LAK on r2SCAN geometries predicts that a Ga atom (neighbours O at 1.83, 1.86, 1.86 and 1.88 Å; nearest metal Zn at 3.08 Å; 4.58 Å from the defect) at an O vacancy (charge +1; the missing O was bonded to 1 In and 3 Zn; nearest metals Zn at 1.9 Å, Zn at 2.1 Å, In at 2.1 Å, Zn at 2.5 Å and Ga at 3.3 Å) in amorphous InGaZnO4 (remark: not checked against measurements; a learned potential made the glass; it may ionize in a larger cell; the isotropic part lacks core polarization; this form is never the stable one in HSE06) has an isotropic ⁶⁹Ga hyperfine coupling of 138 MHz, a principal ⁶⁹Ga hyperfine value (smallest in size) of 134 MHz, a principal ⁶⁹Ga hyperfine value (middle in size) of 134 MHz and a principal ⁶⁹Ga hyperfine value (largest in size) of 146 MHz.

ωB97M-V/SMD//B3LYP-D4 gives the aqueous-phase reaction of Al(OH)2(OAl(OH)2(H2O))(H2O) with HBr to give AlBr(OH)2(H2O) and Al(OH)3(H2O) (non-ionized species at 1 mol·L⁻¹ in pure water, solvent not modeled explicitly) (remark: checked against only a few measurements) a Gibbs energy of reaction at 25 °C of -1.1 kJ/mol and an electronic energy of reaction of 7.4 kJ/mol.

DFT-PBEsol gives Ce-doped polar orthorhombic ZrO2 (Pca2₁) with Ce on 6.25% of cation sites ((111) thin film under +3% epitaxial strain, equal biaxial, one Zr30Ce2O64 SQS supercell, single-domain, Cartesian 1 along the longest lattice vector of the polar cell, 3 along +P with fluorite as the zero of polarization) (remark: not checked against measurements) an elastic constant C11 of 226 GPa, an elastic constant C22 of 332 GPa, an elastic constant C33 of 339 GPa, an elastic constant C23 of 98 GPa, an elastic constant C13 of 57 GPa and an elastic constant C12 of 71 GPa.

DFT-r2SCAN gives a Ga atom (bonded to 4 O; 3.40 Å from the defect) at an O vacancy (charge +2; the missing O was bonded to 1 In, 1 Ga and 1 Zn; nearest metals Zn at 2.4 Å, In at 2.5 Å, Ga at 2.8 Å, Zn at 3.1 Å and Zn at 3.3 Å) in amorphous In-Ga-Zn-O (In:Ga:Zn = 1:3:2) (remark: not checked against measurements; a learned potential made the glass; without the cell's charged background, about 0.2 eV higher per unit of positive charge; with the core hole its sign may differ) an initial-state Ga 1s binding-energy shift (relative to its element's mean in the defect-free film) of -0.10 eV and an initial-state Ga 1s binding-energy shift (relative to the same atom without the defect) of -0.05 eV.

rev-vdW-DF2 predicts that chain-C6 adsorbed on Al-terminated RuAl(100) (chain-C6: a chain of bare carbon atoms) (remark: this method missed its lab check) has a formation energy (against CH4(g) and H2(g)) of 11.48 eV.

PBE0-D3(BJ)//ωB97X-D3(BJ) gives the gas-phase dissociative ionization e⁻ + SiCl2(thf) → SiCl(thf)⁺ + Cl + 2 e⁻ (thf: tetrahydrofuran) (remark: not checked against measurements) a thermochemical threshold energy at 0 K of 10.08 eV.

r2SCAN+rVV10//rev-vdW-DF2 predicts that SiH3CH3 adsorbed on Si-terminated IrSi(011) (axes b < a < c) (remark: the same calculation in rev-vdW-DF2 missed its lab check on binding energies) has a harmonic free energy of adsorption at 10 Pa (200 °C) of 0.59 eV, a harmonic free energy of adsorption at 10 Pa (300 °C) of 0.81 eV and a harmonic free energy of adsorption at 10 Pa (400 °C) of 1.02 eV.

DFT-r2SCAN predicts that the hydrogen interstitial complexed with an aluminum-for-zirconium substitution in ordered Hf0.5Zr0.5O2 (space group Pc, #7) (polar orthorhombic phase, Hf and Zr in alternate (001) planes, charge -2, C1 symmetry, local vibrational mode: the highest of 3) has a harmonic wavenumber of 1526 cm-1, a harmonic wavenumber (96-site cell, one k-point) of 1500 cm-1 and a harmonic wavenumber (D in place of the defect's H) of 1092 cm-1.